DFT results

Within PBEsol, F_i at the Σ5 (210)[001] STGB in RuAl (CsCl type) (solute concentration per unit boundary area: 0.84 nm⁻²) (remark: not checked against measurements) is found to have a minimum E_seg with respect to an equivalent bulk RuAl site (negative if bound) of -2.01 eV. Within HSE06 on r²SCAN geometries, an O atom (bonded to 4 Zn; 2.17 Å from the defect) at interstitial H (charge -1; as a hydroxyl; nearest metals Zn at 2.3 Å, In at 2.4 Å, Zn at 2.4 Å, Zn at 2.5 Å and Zn at 2.8 Å) in amorphous InGaZnO₄ (remark: such values missed their lab check; a learned potential made the glass; it may ionize in a larger cell; metals trap two of the electrons, and in HSE06 such forms are almost never as stable as charge +1; includes a lasting rearrangement of the glass) is found to have a ¹⁷O quadrupole coupling C_Q (eQV_zz/h) of 1.85 MHz. The reaction F* + SiMe3(NMe2) → NMe2* + SiMe3F (SiMe3(NMe2) = (dimethylamino)trimethylsilane) on amorphous SiO2 with 4.1 F per nm² (1.45 nm² cell, gas at 10 Pa) was studied in transition-state theory on optB88-vdW//r²SCAN+rVV10 (remark: r2SCAN+rVV10 missed its lab check on sticking probabilities; one patch of a glass that a learned potential made; the slab has a lower form; with estimated vibrations), where its log10 of the net rate per site in s⁻¹ at 150 °C, ignoring competing reactions equals -8.3, its log10 of the net rate per site in s⁻¹ at 250 °C, ignoring competing reactions equals -7.4, its log10 of the net rate per site in s⁻¹ at 350 °C, ignoring competing reactions equals -6.7 and its log10 of the net rate per site in s⁻¹ at 450 °C, ignoring competing reactions equals -6.2. the reaction HCl* → Cl* + H* on Al-terminated θ-CuAl2(001) precovered with 9.6 Cl per nm² (1.46 nm² surface supercell) was studied in rev-vdW-DF2 (remark: this method missed its lab check on clean surfaces' barriers; the layer has a lower arrangement that the search missed; the surface itself rearranges; may include a further rebuilding of the surface; any barrier to entering the layer is left out), where its Ea,app (from the gas-phase reactant) equals 0.26 eV. Within r²SCAN+rVV10, the reaction C6H4N3* + H2 → benzotriazole + H* at a full inhibitor layer of benzotriazole (bound by benzotriazole + OH* → C6H4N3* + H2O; 3.6 per nm²) on amorphous Al₂O₃ film surface with an areal OH density of 7.2/nm² (1.11 nm² surface unit cell) (remark: one patch of a glass that a learned potential made; other bonds change too; the slab has a lower form) is found to have a final-state (FS) bond length of the new H–Al bond of 1.72 Å. hydrogen interstitial (H_i) in a-In-Ga-Zn-O with In:Ga:Zn = 4:2:3 (number of atoms: 168, sample index: 6, Fermi level: CBM, reference: ½H₂) was studied in HSE06 (remark: a learned potential made the glass; not checked against measurements; includes a lasting rearrangement of the glass), where its most-stable-site formation energy (charge -1, OH plus two adjacent trapped electrons) equals 0.27 eV. Within r2SCAN, Al on Hf's site in a stack of monoclinic HfO2(010) between TiN(001) electrodes with 3.7 more O per nm² (3.3 Å from the electrode's outer plane at interface 1, in the monoclinic HfO2, at a site bonded to 6 O, 9.4×10¹³ per cm²) (remark: one site in one model) is found to have a number of electrons transferred from the defect to the electrode (Bader) of -0.38, a nearest-neighbour distance of the Al atom (Al–O) of 1.8 Å and a Bader charge of the Al atom of 2.59 e. the reaction Al(C2H5)* + H* → Al* + C2H6* on Al-terminated γ-TiAl(110) was studied in optB88-vdW//rev-vdW-DF2 (remark: the same calculation in rev-vdW-DF2 missed its lab check), where its E_act vs. separately adsorbed reactants equals 2.17 eV. Within r²SCAN ΔSCF on r²SCAN+rVV10 geometries, a C atom (bonded to 3 H and C) of intact adsorbed BuNH2 on clean Mo(110) (adsorbed at a surface density of 0.89 × 10¹⁴ per cm²) (remark: not checked against measurements) is found to have an initial-state part of the C 1s shift (relative to C bonded to 3 H and C in gaseous BuNH2, after adding the adsorbate-free surface's work function) of 0.96 eV. the surface reaction PtCl₂(CO)₂(ads) + H(ads) → PtCl(CO)₂(ads) + HCl(ads) on Si-terminated PtSi(011) (lattice parameters b < a < c) was studied in r²SCAN+rVV10//rev-vdW-DF2 (remark: the same calculation in rev-vdW-DF2 missed its lab check; a pose with a barely broken bond is lower; further bonds break past the saddle), where its E_act vs. separately adsorbed reactants equals 0.97 eV. Interstitial F in gallium nitride (GaN) (lowest-energy structure taken separately for each charge) was studied in HSE06 (remark: not checked against measurements), where its trap level Et − Ev (1+/1-) equals 0.73 eV, its pressure derivative of the (+1/-1) level position above the valence-band maximum equals -10 meV/GPa and its d[EC − ε(+1/-1)]/dP equals 48 meV/GPa. Within HISS, O vacancy with added H near the amorphous HfO₂/amorphous InGa₃Zn₂O₈ interface (within non-crystalline InGa₃Zn₂O₈, 2.5 Å from interface no. 1) (remark: one site in one model; the passivant doesn't stay bonded at the defect; not checked against measurements) is found to have a binding energy of H relative to a free H atom (positive if bound), charge state +1 before and after binding of 3.10 eV. the gas-phase ion-pair formation e⁻ + IrCp(CO)(PH3) → IrCp(CO)⁻ + PH3⁺ + e⁻ was studied in ωB97M-V//ωB97X-D3(BJ) (remark: not checked against measurements), where its 0 K thermochemical threshold energy equals 10.73 eV. Within r²SCAN+rVV10, the short-circuited WN(0001)/Pca2_1-HfO₂(001)/WN(0001) heterostructure with each electrode terminated by its N plane (8 cation layers thick, NiAs-type WN strained to match the film, abrupt interfaces, single domain, polarization referenced to cubic fluorite) (remark: not checked against measurements; the electrode is strained by up to 6.7%; an electrode reconstructed) is found to have a P⊥(mid-film)/P⊥(bulk) of 155 %. A C atom (in C5MoO5; bonded to O and Mo, and to 3 W of the surface; one of 2 alike) of reacted Mo(CO)6 (split into C5MoO5 (on W) and CO (on W)) on clean W(110) (adsorbed at a surface density of 0.88 × 10¹⁴ per cm²) was studied in PBEsol ΔSCF on r²SCAN+rVV10 geometries (remark: not checked against measurements; other products may be lower), where its chemical shift ΔEb of the C 1s photoelectron line after adding the work function of the surface without adsorbates, taking C attached to O and Mo in gas-phase Mo hexacarbonyl as zero equals -3.82 eV. An O atom (bonded to 2 In and 1 Zn; 3.06 Å from the defect) at interstitial H (charge -1; as a hydroxyl; nearest metals In at 2.7 Å, In at 2.8 Å, In at 2.9 Å, In at 3.0 Å and Zn at 3.1 Å) in amorphous In-Ga-Zn-O (In:Ga:Zn = 3:1:1) was studied in HSE06 on r²SCAN geometries (remark: such values missed their lab check; a learned potential made the glass; metals trap two of the electrons, and in HSE06 such forms are almost never as stable as charge +1; includes a lasting rearrangement of the glass), where its ¹⁷O quadrupole coupling C_Q (eQV_zz/h) equals 4.73 MHz.